Simulation summary

| Formula | System | Method | Remark | Shortest pseudocubic lattice parameter [Å] | Median of the three pseudocubic lattice parameters [Å] | Longest edge of the pseudocubic cell [Å] |
|---|---|---|---|---|---|---|
| (Si, Ti) co-doped monoclinic HfO2 (P21/c) with 6.25% Si and 6.25% Ti on the cation sites | zero stress, one Hf28Si2Ti2O64 special quasirandom structure (SQS) | r2SCAN meta-GGA | not checked against measurements; a more distorted form of the stress-free monoclinic phase is lower | 5.069 | 5.098 | 5.325 |
| antipolar orthorhombic (Pbca) Hf0.5Zr0.5O2 with Ca on 6.25% of the cation sites and compensating vacancies on 3.12% of the O sites | clamped to the polar phase's (111) plane at 0% biaxial strain, in its own lowest orientation, one quasi-random Hf15Zr15Ca2O62 cell | DFT-LDA | not checked against measurements | 4.977 | 5.057 | 5.208 |